First-principles data

crystal & system & theory & remark & result \\
\hline
amorphous HfO$_{2}$ with 6.7 OH per 100 Å² of surface & reaction C7H8N* + H* → toluidine at a full inhibitor layer of p-toluidine (bound by toluidine + OH* → C7H8N* + H2O; 4.2 per nm²), 1.19 nm² cell & r2SCAN+rVV10 & this method missed its lab check on layers' densities and losses; one patch of a glass that a learned potential made & activation barrier 0.66 eV; reaction energy (to the adsorbed products) 0.32 eV; reaction energy (to the separated products) 1.54 eV; desorption energy of the gaseous product 1.22 eV \\
clean TiN (100) facet & reaction C2F3O2* → C2F3O* + O* at a full inhibitor layer of CF3COOH (bound by CF3COOH → C2O2F3* + ½ H2; 5.6 per nm²), 1.78 nm² cell & rev-vdW-DF2//r2SCAN+rVV10 & r2SCAN+rVV10 missed its lab check on layers' densities and losses & activation barrier 2.69 eV \\
β-Si3N4(0001) with 6.0 OH and 6.0 NH per nm², carrying the product of O-H* + Ru(PhEt)(Et-chd) → O-Ru(PhEt)(Et-chd·H)* & reaction Ru(PhEt)(Et-chd·H)* + H2 → RuH(PhEt)(Et-chd·H)* + H* (with that H on an atom that held the fragment), 1.50 nm² cell & r2SCAN+rVV10 & not checked against measurements; a lower path may exist; the slab has a lower form & activation barrier (from the adsorbed state) 0.85 eV; transition-state energy (relative to the separated reactants) 0.77 eV \\
NH$_{2}$-functionalized α-cristobalite SiO$_{2}$(101) (4.9 groups nm⁻²) & reaction N-H* + RuCp2 → N-Ru(C5H5)* + CpH (RuCp2 = bis(cyclopentadienyl)ruthenium), 1.63 nm² cell & rev-vdW-DF2//r2SCAN+rVV10 & r2SCAN+rVV10 missed its lab check on barriers; a higher saddle may lie on the way; the slab has a lower form; the surface is metastable, as it has a lower form & activation barrier (from the adsorbed state) 2.42 eV; transition-state energy (relative to the separated reactants) 1.73 eV \\
bare Ru(0001) & reaction C8H17S* → C8H17* + S* at a full inhibitor layer of 1-octanethiol (bound by OctSH → C8H17S* + ½ H2; 5.7 per nm²), 1.57 nm² cell & r2SCAN+rVV10 & this method missed its lab check on layers' densities and losses & activation barrier 0.79 eV \\
clean Cu(111) surface & reaction C3H7O* + H2O → iPrOH + OH* at a full inhibitor layer of isopropanol (bound by iPrOH → C3H7O* + ½ H2; 3.4 per nm²), 1.48 nm² cell & RPBE//r2SCAN+rVV10 & r2SCAN+rVV10 missed its lab check on layers' densities and losses & activation barrier (from the adsorbed state) -0.03 eV; transition-state energy (relative to the separated reactants) 0.14 eV; reaction energy (from the separated reactants to the adsorbed products) 0.11 eV; reaction energy (from the separated reactants to the separated products) -0.37 eV; desorption energy of the gaseous product -0.48 eV \\
disordered RuO2 layer on Ru(0001), with 3.8 OH per nm² (a model of ruthenium's native oxide) & reaction O-H* + HfCpCl3 → O-Hf(C5H5)Cl2* + HCl (HfCpCl3 = trichloro(cyclopentadienyl)hafnium), 1.57 nm² cell & RPBE//r2SCAN+rVV10 & r2SCAN+rVV10 missed its lab check on barriers; a higher saddle may lie on the way; a structure isn't fully relaxed; includes a change of the surface's moments; its electronic state is in doubt; one patch of a glass that a learned potential made; other bonds change too & activation barrier (from the adsorbed state) 1.76 eV \\